Calculated properties

r2SCAN gives Sc5Rh4Ir [P4/mmm] an interband ε2 (0.5 eV) of 93, an interband ε2 (0.75 eV) of 60, an interband ε2 (1 eV) of 50, an interband ε2 (1.25 eV) of 28, an interband ε2 (1.5 eV) of 19 and an interband ε2 (2 eV) of 10.